Simulation summary

Ti4Co5Cu in P4/mmm / GGA-PBEsol (remark: without LO-TO splitting) / highest-frequency Γ mode without LO–TO splitting 336 cm^-1
BaMgBiH in P4/nmm / MACE-MPA-0 (machine-learned potential) (remark: without LO-TO splitting) / highest-frequency Γ mode without LO–TO splitting 731 cm^-1
Cu₂InSe₂S in Cc / GGA-PBEsol (remark: without LO-TO splitting) / highest-frequency Γ mode without LO–TO splitting 317 cm^-1
intermetallic CoPdAu₂Sn₄ in C2/m / MACE-MPA-0 (machine-learned potential) (remark: without LO-TO splitting) / highest-frequency Γ mode without LO–TO splitting 201 cm^-1
Pt2GeSi in Pmc21 / GGA-PBEsol (remark: without LO-TO splitting) / highest-frequency Γ mode without LO–TO splitting 382 cm^-1
SrGe2I6 in C2/m / rev-vdW-DF2 (remark: without LO-TO splitting) / highest-frequency Γ mode without LO–TO splitting 160 cm^-1
Ti2Ta in P6/mmm / GGA-PBEsol (remark: without LO-TO splitting) / highest-frequency Γ mode without LO–TO splitting 225 cm^-1
SrLa5Ag6 in Cmmm / MACE-MPA-0 (machine-learned potential) (remark: without LO-TO splitting) / highest-frequency Γ mode without LO–TO splitting 106 cm^-1
InGaAlP₃ (indium gallium aluminum phosphide) in Cmc2₁ / SevenNet-l3i5 (machine-learned potential) (remark: without LO-TO splitting) / highest-frequency Γ mode without LO–TO splitting 402 cm^-1
Hf₄AuC₂P in P6̄m2 / PET-OMAD-S (machine-learned potential) (remark: without LO-TO splitting) / highest-frequency Γ mode without LO–TO splitting 545 cm^-1
intermetallic Ta₃Mo₄ in I4/mmm / PET-MAD-S 1.6 (machine-learned potential) (remark: without LO-TO splitting) / highest-frequency Γ mode without LO–TO splitting 247 cm^-1
Ti₂Nb₂CN₃ in P4mm / GGA-PBEsol (remark: without LO-TO splitting) / highest-frequency Γ mode without LO–TO splitting 632 cm^-1
La2BiTe in I41/amd / optPBE-vdW (remark: without LO-TO splitting) / highest-frequency Γ mode without LO–TO splitting 132 cm^-1
CdIn4As4Se in R3m / GGA-PBEsol (remark: without LO-TO splitting) / highest-frequency Γ mode without LO–TO splitting 219 cm^-1
Au₃InSbBi in P2₁/m / PET-OMAD-S (machine-learned potential) (remark: doubtful: it relaxed to a cell whose proportions differ from the given one's by over 8%; without LO-TO splitting) / highest-frequency Γ mode without LO–TO splitting 152 cm^-1
intermetallic V₂RhPt₃ in Pmm2 / PET-OMat-S (machine-learned potential) (remark: without LO-TO splitting) / highest-frequency Γ mode without LO–TO splitting 229 cm^-1
MgAg2GeS4 in I-4 / GGA-PBEsol (remark: without LO-TO splitting) / highest-frequency Γ mode without LO–TO splitting 368 cm^-1
SrGeF in R-3m / PET-MAD-S 1.6 (machine-learned potential) (remark: without LO-TO splitting) / highest-frequency Γ mode without LO–TO splitting 285 cm^-1
intermetallic YScPd₂ in P4/mmm / GGA-PBEsol (remark: without LO-TO splitting) / highest-frequency Γ mode without LO–TO splitting 235 cm^-1
Zr2TiNbN4 in P4mm / MACE-MPA-0 (machine-learned potential) (remark: without LO-TO splitting) / highest-frequency Γ mode without LO–TO splitting 553 cm^-1
intermetallic Sr₄Ag in I4/m / PET-OMat-S (machine-learned potential) (remark: without LO-TO splitting) / highest-frequency Γ mode without LO–TO splitting 103 cm^-1
MgCd₄O₅ (magnesium cadmium oxide) in I4/m / MACE-MPA-0 (machine-learned potential) (remark: without LO-TO splitting) / highest-frequency Γ mode without LO–TO splitting 405 cm^-1
Sr2Zr2Sb2OF2 in I4/mmm / SevenNet-0 (machine-learned potential) (remark: without LO-TO splitting) / highest-frequency Γ mode without LO–TO splitting 279 cm^-1
intermetallic Mo₅Ir₄Ni in P4/mmm / SevenNet-0 (machine-learned potential) (remark: without LO-TO splitting) / highest-frequency Γ mode without LO–TO splitting 243 cm^-1
WHg₂TlF₆ (tungsten mercury thallium fluoride) in Immm / GGA-PBEsol (remark: without LO-TO splitting) / highest-frequency Γ mode without LO–TO splitting 649 cm^-1
Cd₅Se₄Te in I4̄ / PET-OMat-S (machine-learned potential) (remark: without LO-TO splitting) / highest-frequency Γ mode without LO–TO splitting 176 cm^-1
intermetallic Fe₆CoPd₅ in Immm / EAM (force field) (remark: without LO-TO splitting) / highest-frequency Γ mode without LO–TO splitting 249 cm^-1
YSc₂N₃ (yttrium scandium nitride) in Cmcm / PET-MAD-S 1.6 (machine-learned potential) (remark: without LO-TO splitting) / highest-frequency Γ mode without LO–TO splitting 601 cm^-1
Al₃PAs₂ in Cmc2₁ / SevenNet-0 (machine-learned potential) (remark: without LO-TO splitting) / highest-frequency Γ mode without LO–TO splitting 388 cm^-1
intermetallic Fe₂Al in P3̄m1 / r²SCAN (remark: without LO-TO splitting) / highest-frequency Γ mode without LO–TO splitting 324 cm^-1
Au8Ag3Ga2 in Cmmm / GGA-PBEsol (remark: without LO-TO splitting) / highest-frequency Γ mode without LO–TO splitting 206 cm^-1
RbSr₂TaO₅ (rubidium strontium tantalum oxide) in Immm / GGA-PBEsol (remark: without LO-TO splitting) / highest-frequency Γ mode without LO–TO splitting 696 cm^-1